Crystal & Symmetry & Method & Formation energy from the elements [eV/atom] & lab value \\
\hline
IrIn8Bi2 & P-1 & r²SCAN & -0.07 & - \\
Th4Si3S & I4/mmm & r²SCAN & -1.10 & - \\
Tl2PrScTe4 & P2/m & r²SCAN+rVV10 & -1.14 & - \\
La3MgNi2 & P4/mmm & r²SCAN & -0.15 & - \\
AgS3Br & P-1 & r²SCAN+rVV10 & -0.12 & - \\
CuAuIn & Imma & r²SCAN & -0.06 & - \\
La4Ge2As & I-42d & r²SCAN & -1.16 & - \\
CsMgNiCl6 & C2 & r²SCAN+U+rVV10 & -1.50 & - \\
Ca2HfZrAs4 & P2/m & r²SCAN & -1.38 & - \\
MgCu2Zn6 & Immm & r²SCAN & -0.03 & - \\
Mg3NpO6 & R-3 & r²SCAN+U & -2.96 & - \\
Rb4NpPu3O12 & I4/mmm & r²SCAN+U & -2.81 & - \\
Cs2CuHgCl6 & I4/mmm & r²SCAN+U+rVV10 & -1.44 & - \\
SrCa2S3 & Immm & r²SCAN & -2.44 & - \\
K2LiCrSe4 & Fddd & r²SCAN+rVV10 & -1.02 & - \\
CsRb2HgF6 & P2_1/c & r²SCAN & -2.31 & - \\
LiErGe & P-62m & r²SCAN & -0.81 & - \\
Sr3Au3Al & C2/m & r²SCAN & -0.73 & - \\
Fe3Sn & Pmmn & r²SCAN & 0.12 & - \\
Ba4AuZn3 & Pmm2 & r²SCAN & -0.32 & - \\
La6Ir3P & P2_1/m & r²SCAN & -0.91 & - \\
Cs2TlCrI6 & Fm-3m & r²SCAN+U+rVV10 & -1.08 & - \\
BaThS3 & Pnma & r²SCAN+rVV10 & -2.40 & - \\
K3TcO4 & Pmn2_1 & r²SCAN & -1.71 & - \\
Bi2Se2Cl7 & P4/n & r²SCAN+rVV10 & -0.96 & - \\
SnTe & P6_3/mmc & r²SCAN+rVV10 & -0.22 & SnTe (cubic, Fm-3m): formation enthalpy -61 kJ/mol \\
Li2ScPaTe4 & P2/m & r²SCAN+rVV10 & -1.19 & - \\
CuZn2F6 & P2_1/c & r²SCAN & -2.29 & - \\
LaNi3Ga & Imma & r²SCAN & -0.39 & - \\
V6NiGe & Pm-3 & r²SCAN & -0.24 & - \\
Zr5Si3Sb & P6_3/mcm & r²SCAN & -0.72 & - \\
ScZrPdCu & F-43m & r²SCAN & -0.45 & - \\